At the transition-state theory on rev-vdW-DF2//r2SCAN+rVV10 (no better than guessing on published processes) level, the initial uptake of bis(ethylcyclopentadienyl)ruthenium after the inhibitor butanethiol (100 Pa; a full layer wherever it stays) on bare (100)-oriented TiN relative to amorphous Si3N4 with surface group densities of 4.3 nm⁻² for NH2 and 4.3 nm⁻² for NH (precursor at 10 Pa) (remark: this method missed its lab check on sticking probabilities; first steps on ideal surfaces, not a film's selectivity; one patch of a glass that a learned potential made; the slab has a lower form; this approach missed its lab check on selectivity; uptake on Si3N4 is rough; uptake on TiN(100) is rough) shows a decades of uptake selectivity, TiN(100) over Si3N4, at 150 °C of -26.3, a decades of uptake selectivity, TiN(100) over Si3N4, at 250 °C of -21.1 and a decades of uptake selectivity, TiN(100) over Si3N4, at 350 °C of -17.7.